crystal	symmetry	system	theory	remark	result
tetragonal (P42/nmc) HfO2 with Si on 6.25% of the cation sites and uncompensated vacancies on 3.12% of the O sites	-	stress-free, one quasi-random Hf30Si2O62 cell	HSE	not checked against measurements; the tetragonal cell is distorted, and is tetragonal only on average; the cell is held, and may deform if free	average high-frequency dielectric constant ε∞ 4.68
the reaction SiHCl* → SiCl* + H* on Si-terminated C54-TiSi2(111)	-	-	optB88-vdW//rev-vdW-DF2	the same calculation in rev-vdW-DF2 missed its lab check	energy barrier for the surface reaction from the adsorbed initial state 0.63 eV
the reaction Ru(PhEt)(chd)* → Ru(cyclo[C(CHCH3)CHCHCHCHCH])(chd)* + H* on Ru(0001) precovered with 1.3 PhEt per nm²	-	1.59 nm² cell, PhEt: ethylbenzene, chd: 1,3-cyclohexadiene	r2SCAN+rVV10//rev-vdW-DF2	the same calculation in rev-vdW-DF2 missed its lab check on clean surfaces' barriers	energy barrier for the surface reaction from the adsorbed initial state 0.33 eV; ETS(covered) − ETS(clean), both relative to the gas phase 0.83 eV
CH₃CH₂CH₂CH/Al₃Sc(111) with mixed Al/Sc termination	-	-	optB88-vdW//rev-vdW-DF2	the same calculation in rev-vdW-DF2 missed its lab check	E_f (vs. CH₄(g), H₂(g)) 2.09 eV
the gas-phase dissociative ionization e⁻ + P(O)H → PO⁺ + H + 2 e⁻	-	-	B2GP-PLYP-D3(BJ)//ωB97X-D3(BJ)	not checked against measurements	0 K thermochemical threshold energy 11.06 eV
InAs (indium(III) arsenide)	-	Rh_In defect, dopant-favourable growth limit, (Δμ_Rh, Δμ_In) = (-0.82, -0.27) eV with respect to the elements	r2SCAN+rVV10 with HSE06 band edges	not checked against measurements	defect formation energy ΔHD,q (q = -1, EF = EV) 3.31 eV
unsupported (100) nanosheet comprising 6 cationic layers of orthorhombic Pca21-ZrO₂	-	polar along c, each face carrying 4 H₂O per 26 Å² surface cell	r2SCAN+rVV10	not checked against measurements	bulk-normalized polar displacement at the slab center (component along the bulk polarization) 99 %; magnitude of the in-plane cation–anion polar displacement at the film center 0.286 Å; out-of-plane polar displacement of cations relative to anions at the film centre (magnitude) 0.000 Å
gas-phase dissociative ionization e⁻ + Si(OMe)4 → Si(OMe)3⁺ + OCH3 + 2 e⁻	-	-	ωB97M-V//ωB97X-D3(BJ)	not checked against measurements	0 K thermochemical threshold energy 11.30 eV
amorphous Al₂O₃ with 7.2×10¹⁴ OH/cm²	-	reaction [C11H19O2]* + Mo(CO)6 → [C11H19O2]Mo(CO)5* + CO at a full inhibitor layer of 2,2,6,6-tetramethyl-3,5-heptanedione (enol) (bound by Hthd + OH* → C11H19O2* + H2O; 1.8 per nm²), lateral cell area: 1.11 nm²	ωB97M-V//r2SCAN+rVV10	not checked against measurements; one patch of a glass that a learned potential made; the slab has a lower form	ETS relative to the separated reactants 1.43 eV; transition-state energy relative to the adsorbed state 1.89 eV; ΔE_rxn (separated reactants → adsorbed products) 0.79 eV; ΔE, separated reactants → separated products 1.00 eV
ZnEt2 adsorbed on AlN(0001), with NH2 on three in four of the top Al atoms and NH3 on the rest	-	coverage 1.00 per nm², intact	HSE06-D3//r2SCAN+rVV10	not checked against measurements; the slab has an unscreened polarization field	adsorption energy (negative if bound) -0.62 eV
the fcc Ir(111) / Si-terminated fluorite CoSi2(111) junction	-	listed from the bottom up, matched at 13:7 surface cells, strained by up to 0.7%, each crystal's close-packed rows turned from the last one's by 5°	LAK + Landauer transport	the same calculation in r2SCAN missed its lab check on sharp joins of pure metals; an idealized interface	RA 1.50 fΩ m²; ⟨R⟩ for electrons impinging from the bottom Ir lead 77.1 %; mean backscattering probability for electrons from the upper CoSi₂ 48.8 %; area-normalised Landauer conductance, G/A 0.4191 ×10¹⁵ S/m²
amorphous SiO2 with 4.1 OH per nm²	-	etch step (*O)3SiF + HBr(g) → (*O)2SiBrF + *OH (HBr breaking the Si-O back bond), at the Si that starts bonded to F at 1.56, O at 1.61, O at 1.62 and O at 1.63 Å, whose 1.63 Å bond breaks, 1.45 nm² cell	r2SCAN+rVV10	this method missed its lab check on barriers; one patch of a glass that a learned potential made; one site of one small amorphous model; the surface is metastable, as it has a lower form	ΔE‡ relative to the adsorbed reactants 1.28 eV; TS energy relative to isolated reactants 0.74 eV; Ea (reverse) 1.61 eV
p(2×2)-reconstructed clean Si(100) with buckled dimers	-	one impact of a neutral 35 eV Ar atom, 0° off normal, aimed 0.1 Å from the uppermost Si, initial line of flight 0.10 Å from top Si and 1.82 Å from Si at depth 1.4 Å, T_sub = 0 K, depth w.r.t. the uppermost host atom (+ below, − above)	r2SCAN molecular dynamics	one trajectory, not a mean	E_kin,slab(t = 81.6 fs) 17.22 eV; E_kin,slab(t = 162.9 fs) 8.60 eV; E_kin,slab(t = 240 fs) 8.09 eV; E_kin,slab(t = 296.8 fs) 7.66 eV; E_kin,slab(t = 350.8 fs) 7.72 eV; E_kin,slab(t = 392.8 fs) 8.07 eV
a-In-Zn-O (cation ratio In:Zn = 1:2)	-	O atom (bonded to 2 In and 2 Zn; 3.68 Å from the defect) at an O vacancy (charge +2; the missing O was bonded to 1 In and 3 Zn; nearest metals Zn at 2.0 Å, Zn at 2.2 Å, In at 2.4 Å, Zn at 2.7 Å and Zn at 3.3 Å)	r²SCAN	not checked against measurements; a learned potential made the glass; includes a lasting rearrangement of the glass; without the cell's charged background, about 0.2 eV higher per unit of positive charge; with the core hole its sign may differ	initial-state O 1s core-level shift (CLS) from the mean O binding energy in the defect-free film -0.04 eV; O 1s binding energy shift in the initial-state approximation, relative to the same atom without the defect -0.01 eV
amorphous TiO2 with 4.1 OH per nm²	-	reaction [C2H5O]* + HfCl4 → Cl* + [C2H5O]HfCl3 at a full inhibitor layer of ethanol (bound by EtOH + OH* → C2H5O* + H2O; 4.1 per nm²), 1.46 nm² cell	optB88-vdW//r2SCAN+rVV10	not checked against measurements; one patch of a glass that a learned potential made	ΔE, separated reactants → separated products -0.02 eV
iron-doped ZrO₂, monoclinic P21/c polymorph, 18.8% cation-site substitution, 4.69% of O sites vacant as compensation	-	unstressed, disorder represented by a single Zr₂₆Fe₆O₆₁ quasirandom cell	LDA	not checked against measurements; an electronic state is unsure	pseudocubic lattice parameter, shortest axis 5.077 Å; median of the three pseudocubic lattice parameters 5.108 Å; pseudocubic long-axis length 5.238 Å
2×1-reconstructed Ge(100) with both atoms of each dimer terminated by one H apiece	-	reaction SiH4 → SiH3* + H*, cell footprint 1.28 nm², gas pressure set to 10 Pa	transition-state theory on rev-vdW-DF2//r2SCAN+rVV10	this method missed its lab check on sticking probabilities; with estimated vibrations	lg(k/s⁻¹) for the reaction starting from the adsorbed state, 250 °C -3.4
the gas-phase dissociative electron attachment e⁻ + MoF5(SMe) → MoF4(SMe) + F⁻	-	-	PBE0-D3(BJ)//ωB97X-D3(BJ)	not checked against measurements	0 K thermochemical threshold energy -0.23 eV
reaction Co(iPr-amd)2* + H* → Co(iPr-amd)* + HiPr-amd* on Co(0001)	-	HiPr-amd: N,N'-diisopropylacetamidine, iPr-amd: N,N'-diisopropylacetamidinate	optB88-vdW//rev-vdW-DF2	this method puts whole depositions too far uphill	ΔE of reaction with adsorbates at infinite separation -0.04 eV
Al₂Ti	Cmmm, No. 65	Al content 0.2 at.% above stoichiometry, b axis longer than a	r2SCAN + transition-state theory with r2SCAN vibrations	this method missed its lab check on diffusion in compounds; may not be converged with the cell's size; uses lower magnetic states in which it wasn't relaxed; a lower path may exist	activation energy for net-transport (not tracer) diffusion of Al along the b axis at 300 °C 3.02 eV; lg D of Al parallel to b at 100 °C, mass-transport diffusivity rather than tracer diffusivity, D in cm² s⁻¹ -45.2; lg D of Al parallel to b at 300 °C, mass-transport diffusivity rather than tracer diffusivity, D in cm² s⁻¹ -31.0; lg D of Al parallel to b at 400 °C, mass-transport diffusivity rather than tracer diffusivity, D in cm² s⁻¹ -27.0; D0 of Al for net transport (not tracer), ∥ b 4e-05 cm²/s; activation volume for net-transport (non-tracer) diffusion of Al along the b axis 0.91 atomic volumes
NiAl(110) (clean surface)	-	F atom (bonded to Si, and to Al of the surface) of intact adsorbed SiMe3F, surface concentration Γ = 1.08 nm⁻²	RPBE ΔSCF on r2SCAN+rVV10 geometries	its lab check passed, but had no case like this; the hole is probably overscreened in this small cell	F 1s BE (vs. EF, one-point calibration to experiment) 686.83 eV
InGaZnO₄ (amorphous, quench rate = 270 K/ps)	-	In atom (bonded to 5 O; 2.84 Å from the defect) at an O vacancy holding one H (charge +1; as H on metal; the missing O was bonded to 2 In, 1 Ga and 1 Zn; nearest metals Ga at 1.8 Å, Zn at 2.2 Å, In at 2.6 Å, In at 2.8 Å and Ga at 3.3 Å)	r²SCAN	such values missed their lab check, which had only other elements; a learned potential made the glass	¹¹⁵In NQCC (C_Q) -319 MHz; electric field gradient asymmetry parameter 0.68
Rh thermal ALD process [RhCl(CO)₂]2/NH₃ on Rh(111)	-	doses: 10 Pa for 2 s then 100 Pa for 10 s, with 5 s purges	a mean-field microkinetic model on RPBE//rev-vdW-DF2 (worse than guessing on published processes)	this model missed its lab check; depends on steps whose barriers are unknown; the model has no sink for the precursor's carbon, so any that stays limits growth; no growth of Rh; that may be false, as this functional puts deposition too far uphill	net Rh loading per cycle at T = 100 °C 0.0059 atoms/nm²
BaIrGe₃	I4mm, No. 107	crystal structure from r2SCAN	LAK	-	ballistic conductance per unit area across the (001) plane 0.415 ×10¹⁵ S/m²; ballistic conductance per unit area across the (100) plane 0.319 ×10¹⁵ S/m²; ballistic conductance per unit area across the (110) plane 0.309 ×10¹⁵ S/m²; ballistic conductance per unit area across the (101) plane 0.353 ×10¹⁵ S/m²; ballistic conductance per unit area across the (111) plane 0.328 ×10¹⁵ S/m²